crystal	space group	functional	result
LiPt3Sb4Sr2	P-4m2, #115	DFT-PBEsol	density of states within about 0.2 eV of the Fermi level 0.356 states/eV per atom
C14H4Cl6N4	P-1, #2	PBEsol+D3	formation energy -0.02 eV/atom
CdMg5S2Se4	P1, #1	DFT-HSE06	theoretical smallest direct gap 3.434 eV
Al5As2NP2	R3m, #160	DFT-r2SCAN	theoretical band gap 0.41 eV